Ti3Rh in Fm-3m / WC (remark: not the ground state) / net spin moment 0.44 μB per atom
LiLaS2 in I41/amd / PBEsol / single-crystal elastic constant C13 25.76 GPa / single-crystal elastic constant C33 44.09 GPa / single-crystal elastic constant C44 20.12 GPa / ν_VRH 0.289 / isotropic aggregate V_P 4.526 km/s / transverse elastic wave velocity in the polycrystal 2.466 km/s
Cs2MgBrClI2 in Immm / r²SCAN+D4 / volume 38.4 A^3/atom
Co₃GaSc₂ in R-3m, at 2.5 GPa / r2SCAN / volume change -1.564 %